Crystal & Symmetry & Case & expt. & Functional & Result \\
\hline
FeRuVO6 & P42nm & - & - & PBE+U & lattice constant a 4.579 Å; lattice constant c 9.113 Å \\
MgLa6Al & P4/mmm & +1% uniaxial strain along [001] & - & GGA-PBEsol & lattice constant a 4.936 Å; lattice constant c 9.997 Å; density 6.031 g/cm³; mean distance to the nearest neighbour 3.460 Å; shortest distance from Mg to its first shell of neighbours 3.490 Å; longest distance from Mg to its first shell of neighbours 3.576 Å \\
Sb4S3SeTe2 & - & two-dimensional structure, -2.4% in-plane uniaxial strain perpendicular to the shortest lattice vector & - & GGA-PBEsol & lattice constant a 4.042 Å; lattice constant b 6.774 Å; mean distance to the nearest neighbour 2.753 Å; height between the outermost atoms 6.998 Å; shortest distance from S to its first shell of neighbours 2.637 Å; longest distance from S to its first shell of neighbours 3.011 Å \\
Ti2NbHf2C5 & #44 & (001) in-plane biaxial strain of -1% & - & r²SCAN & lattice constant a 3.143 Å; lattice constant b 4.451 Å; lattice constant c 15.93 Å; density 9.026 g/cm³; mean distance to the nearest neighbour 2.202 Å; shortest distance from C to its first shell of neighbours 2.167 Å \\
TiZrPb2O6 & #160 & - & - & GGA-PBEsol & lattice constant a 5.707 Å; lattice constant c 14.17 Å; density 8.097 g/cm³; mean distance to the nearest neighbour 2.057 Å; shortest distance from Pb to its first shell of neighbours 2.459 Å; longest distance from Pb to its first shell of neighbours 2.489 Å \\
TiS2 & P-3m1 & +2.4% uniaxial strain along [1-100] & unstrained TiS2 (CdI2 type, P-3m1): a = 3.407, c = 5.695 Å (single crystal, X-ray diffraction); unstrained TiS2 (P-3m1): density 3.22 g/cm³ (approximate) & PBE+D3(BJ) & lattice constant a 3.416 Å; lattice constant c 5.500 Å; density 3.394 g/cm³; mean distance to the nearest neighbour 2.410 Å; shortest distance from S to its first shell of neighbours 2.410 Å; longest distance from S to its first shell of neighbours 2.430 Å \\
breithauptite (NiSb) & #194 & uniaxial strain ∥ [0001]: -1% & unstrained NiSb (NiAs type, P63/mmc): a = 3.92, c = 5.11 Å; unstrained NiSb (breithauptite, P63/mmc): density 8.23 g/cm³ (specific gravity) & r²SCAN & lattice constant a 3.937 Å; lattice constant c 5.079 Å; density 8.791 g/cm³; mean distance to the nearest neighbour 2.571 Å; shortest distance from Sb to its first shell of neighbours 2.604 Å; longest distance from Sb to its first shell of neighbours 2.604 Å \\
VMo4 & Fmmm & - & - & GGA-PBE & lattice constant a 3.136 Å; lattice constant b 4.452 Å; lattice constant c 21.96 Å; density 9.418 g/cm³; mean distance to the nearest neighbour 2.672 Å \\
Al8Cu6IrRu & #65 & - & - & GGA-PBE & lattice constant a 6.012 Å; lattice constant b 23.03 Å; lattice constant c 3.111 Å; density 6.864 g/cm³; mean distance to the nearest neighbour 2.580 Å; shortest distance from Cu to its first shell of neighbours 2.573 Å \\
Cu2H2OS & #6 & - & - & GGA-PBE & lattice constant a 4.294 Å; lattice constant b 3.759 Å; lattice constant c 4.412 Å; density 4.131 g/cm³; mean distance to the nearest neighbour 1.487 Å; β of the conventional cell 90.03 ° \\
InCu4Y & #216 & - & - & LDA & lattice constant a 7.050 Å; density 8.679 g/cm³; mean distance to the nearest neighbour 2.630 Å \\
PdCoSi4 & R-3m & at 1.5 GPa & - & r²SCAN & lattice constant a 3.853 Å; lattice constant c 19.49 Å; density 5.523 g/cm³; mean distance to the nearest neighbour 2.310 Å; mean distance from the Pd site to its 8 nearest neighbours 2.462 Å \\